DFT results

With HSE06 on r2SCAN geometries, we obtain for an O atom (bonded to 1 In, 1 Ga and 1 Zn; 3.06 Å from the defect) at interstitial H (charge -1; as H on metal; nearest metals Zn at 1.7 Å, Zn at 1.7 Å, Ga at 2.8 Å, Zn at 3.4 Å and Ga at 3.5 Å) in glassy InGaZnO4 (remark: such values missed their lab check; a learned potential made the glass; usually not the lowest form at this charge; includes a lasting rearrangement of the glass) a ¹⁷O C_Q of 5.82 MHz.